DFT results

[PBE] strontium aluminum tantalate in P4/mmm, no. 123, biaxially strained by +1.5% in the (001) plane, cell otherwise fixed: strain energy = 6.971 meV atom⁻¹, mean in-plane stress σ∥ (positive = tensile) = 6.009 GPa